Calculated properties

PBEsol gives Zn4SSe2Te (Pmm2) (at 4 GPa) a maximum first-shell Se–neighbour separation r_max of 2.416 Å and a dilatation ΔV/V of -5.399 %. rev-vdW-DF2 predicts that CuScTe₂ (P4̄m2, No. 115) has an effective mass of electrons of 1.28 m₀. G0W0+BSE predicts that TiGeO₄ (Cm, No. 8) has a binding energy of the lowest zero-momentum exciton of 0.834 eV, an optical gap (lowest bright exciton) of 4.390 eV and an index of refraction at 589 nm (excitons included) of 2.097. r²SCAN+D3(BJ) gives LuScH₂Br₄ (P6̄, No. 174) a formation enthalpy of -1.74 eV atom⁻¹. DSH gives Cl (Cmce, No. 64) (ε_[100] = +1.5%, uniaxial) (remark: doubtful: the cell may not be fully relaxed) a calculated minimum direct energy gap of 6.581 eV. r²SCAN+rVV10+SOC gives PbGeBr4 (P2/m) a relative energy E_rel (reference: C2 structure) of 8.77 meV atom⁻¹. PET-MAD-S 1.6 (machine-learned potential) gives ZrTa5B6 (C2/m) an atomic volume of 12.6 Å³/atom. r2SCAN gives gamma-ZrH (P4₂/mmc, No. 131) (remark: without LO-TO splitting) a maximum zone-center phonon frequency (no LO-TO splitting) of 1320 cm-1.